DFT results

bare bixbyite-type In2O3(111), ligand transfer O* + POCl3 → O-POCl2* + Cl*, which hands Cl to a top In atom (originally bonded to 5 O), 1.78 nm² supercell
functional: rev-vdW-DF2//r²SCAN+rVV10
remark: not checked against measurements
adsorption energy E_ads prior to reaction, with negative values for exothermic adsorption: -0.68 eV